Calculated properties

crystal, symmetry, theory, calculated density [g/cm3], energy relative to competing phases [meV atom⁻¹], DOS(EF) [per eV per atom]
Nb3InN, "Pm-3m, cubic", PBEsol, 8.69, 137, 1.32